Computed values

Q: What does r2SCAN+U give for V₃O₅F in P2₁?
A: The Drude plasma energy ħΩ_p is 0.21 eV, the root-mean-square Fermi velocity is 0.86 ×10⁵ m/s, the minimum plasma frequency is 0.05 eV, the plasma frequency along the direction where it is highest is 0.29 eV, the ρλ product along the best axis is 580 ×10⁻¹⁶ Ω m² and the spin polarization of the current is 100 %.